Calculated properties

| Formula | System | Method | Remark | Result |
|---|---|---|---|---|
| the aqueous reaction CH3C(O)OOH + SiH2(OH)2 → CH3COOH + SiH(OH)3 | undissociated molecules at 1 mol/L in pure water, no explicit solvent | ωB97M-V/SMD//B3LYP-D4 | checked against only a few measurements | ΔG at 25 °C -452.3 kJ/mol; electronic reaction energy -460.7 kJ/mol |
| reaction Ni(CH2CHCH2)* → Ni* + CH2CHCH2* on Al-terminated Ni2Al3(10-11) | - | harmonic transition-state theory on RPBE//rev-vdW-DF2 | - | log10 k_f(200 °C) in s⁻¹ 3.6; log10 k_f(300 °C) in s⁻¹ 5.2; log10 k_f(400 °C) in s⁻¹ 6.4; log10 k_b (s⁻¹ per site, unit coverages) at 300 °C 7.1 |
| baddeleyite-type HfO2 | complex formed by a carbon substitutional on oxygen and a tin substitutional on hafnium, O sublattice position coordinated by 3 Hf atoms, mean separation 2.08 Å, total spin magnetization 2 μB (charge state 0), 1 μB (charge state -1), metastable state of the -1 defect | hybrid DFT (HSE06) | one charge is never the lowest (negative U); the spin is unsure; such barriers missed their lab check, and real ones can be far lower | electron capture barrier E_b (classical, CCD, initial charge state q = 0) 0.53 eV; Marcus electron-capture barrier, q = 0 0.55 eV |
| Ni(CO)4/NiAl(100) (Al-terminated) | - | detailed balance with unit sticking on optB88-vdW//rev-vdW-DF2 | the same calculation in rev-vdW-DF2 missed its lab check on binding energies; some starts fell apart, so it may be short-lived | log10 k_des (s⁻¹) at 200 °C -4.6; log10 k_des (s⁻¹) at 300 °C -0.5; log10 k_des (s⁻¹) at 400 °C 2.3 |